{"formula": "Mg6NiO8", "sg": "Fm-3m", "xc": "r2SCAN+U", "distance to the next valence band [eV]": 0.00}
{"formula": "tetragonal Ca2TeSe", "sg": "P4/mmm", "xc": "r2SCAN+rVV10", "distance to the next valence band [eV]": 0.00}
{"formula": "orthorhombic CH3KN2O", "sg": "Pbca", "xc": "r2SCAN+rVV10", "distance to the next valence band [eV]": 0.00}
{"formula": "Ca3PbTe4", "sg": "Cmmm", "xc": "r2SCAN+rVV10", "distance to the next valence band [eV]": 0.03}
{"formula": "rhombohedral LaNaSe2", "sg": "R-3m", "xc": "r2SCAN+rVV10", "distance to the next valence band [eV]": 0.02}
{"formula": "tetragonal InAgGeS4", "sg": "I-4", "xc": "r2SCAN+rVV10", "distance to the next valence band [eV]": 0.00}
{"formula": "monoclinic TiRb2Si6O15", "sg": "Cc", "xc": "r2SCAN", "distance to the next valence band [eV]": 0.00}
{"formula": "cubic U3PbCs4S12", "sg": "Im-3m", "xc": "r2SCAN+rVV10", "distance to the next valence band [eV]": 0.00}
{"formula": "Y2GeI2", "sg": "R-3m", "xc": "r2SCAN+rVV10", "distance to the next valence band [eV]": 0.00}
{"formula": "CsLi2Br3", "sg": "Immm", "xc": "r2SCAN+rVV10", "distance to the next valence band [eV]": 0.45}
{"formula": "monoclinic AlAuAg2F6", "sg": "C2/m", "xc": "r2SCAN", "distance to the next valence band [eV]": 0.12}
{"formula": "monoclinic HfCs2Cl8", "sg": "C2/m", "xc": "r2SCAN+rVV10", "distance to the next valence band [eV]": 0.03}
{"formula": "rhombohedral Tl4K3RbBr8", "sg": "R-3m", "xc": "r2SCAN+rVV10", "distance to the next valence band [eV]": 0.15}
{"formula": "trigonal CaI2·6H2O", "sg": "P321", "xc": "r2SCAN+rVV10", "distance to the next valence band [eV]": 0.00}
{"formula": "orthorhombic AlNa2KP2", "sg": "Ibam", "xc": "r2SCAN+rVV10", "distance to the next valence band [eV]": 0.34}
{"formula": "triclinic Rb3SbH2", "sg": "P-1", "xc": "r2SCAN+rVV10", "distance to the next valence band [eV]": 0.00}
{"formula": "monoclinic Ho2PmRb3Se6", "sg": "C2/m", "xc": "r2SCAN+rVV10", "distance to the next valence band [eV]": 0.00}
{"formula": "K5AuF8", "sg": "I-4", "xc": "r2SCAN", "distance to the next valence band [eV]": 0.00}
{"formula": "triclinic NbNaRb2S4", "sg": "P-1", "xc": "r2SCAN+rVV10", "distance to the next valence band [eV]": 0.18}
{"formula": "triclinic C16H28N2O4", "sg": "P-1", "xc": "r2SCAN+rVV10", "distance to the next valence band [eV]": 0.83}
{"formula": "Bi2CdGeO6", "sg": "Pbcn", "xc": "r2SCAN", "distance to the next valence band [eV]": 0.00}
{"formula": "hexagonal LaBr2F", "sg": "P63/mmc", "xc": "r2SCAN+rVV10", "distance to the next valence band [eV]": 0.20}
{"formula": "cubic LiK7Si8", "sg": "Pa-3", "xc": "r2SCAN", "distance to the next valence band [eV]": 0.00}
{"formula": "Tm2CBrCl", "sg": "P3m1", "xc": "r2SCAN+rVV10", "distance to the next valence band [eV]": 0.00}
{"formula": "monoclinic ThNa2K2Se4", "sg": "C2/m", "xc": "r2SCAN+rVV10", "distance to the next valence band [eV]": 0.00}
{"formula": "rhombohedral PbPdB2O6", "sg": "R-3", "xc": "r2SCAN", "distance to the next valence band [eV]": 0.44}
{"formula": "monoclinic Pd3Ca2O8", "sg": "C2/m", "xc": "r2SCAN", "distance to the next valence band [eV]": 0.05}
{"formula": "Cs2B12I12", "sg": "R-3", "xc": "r2SCAN+rVV10", "distance to the next valence band [eV]": 0.01}
{"formula": "monoclinic NpTh2Na3N6", "sg": "C2/m", "xc": "r2SCAN", "distance to the next valence band [eV]": 0.56}
{"formula": "monoclinic ZnAg2F8", "sg": "P21/c", "xc": "r2SCAN", "distance to the next valence band [eV]": 0.00}
{"formula": "triclinic RaH2SiP4O14", "sg": "P-1", "xc": "r2SCAN", "distance to the next valence band [eV]": 0.05}
{"formula": "La2AuAlSe5", "sg": "Cmc21", "xc": "r2SCAN+rVV10", "distance to the next valence band [eV]": 0.00}